Simulation summary

interstitial C near the interface of nitrided SiO2 on 4H-SiC(11-20), 0.9 Å into the amorphous SiO2 from interface 2, bonded to 1 N at charge +2, bonded to 1 H + 1 O + 2 Si at charge -2 | TASK (remark: one site in one model; one charge is only metastable; the same calculation in HSE06 missed its lab check) | thermodynamic transition level ε(+2/+1) relative to the 4H-SiC valence band maximum: -0.39 eV